Computed values

| formula | symmetry | system | functional | result |
|---|---|---|---|---|
| NaAgF2 | R-3m | (100) surface, film 13.6 angstroms in thickness | HSE06 | computed minimum direct energy gap 3.761 eV |
| Sn2TiPtS4Te4 | Cm | - | r²SCAN | V/N 26.8 Å^3/atom |
| HfPt3Pd4 | Immm | (010) surface, film 8.0 angstroms in thickness | PBEsol | surface formation energy 2.19 J/m^2 |
| BaCuSi | P2_13 | - | HSE12s | DOS near EF (about ±0.4 eV) 0.494 states/eV per atom |